First-principles data

Cs2AlGaC4O12 (P-1) / HSE06 hybrid DFT / ΔE_mix vs. R-3 CsAlC₂O₆ and R-3 CsGaC₂O₆: 0.808 meV atom⁻¹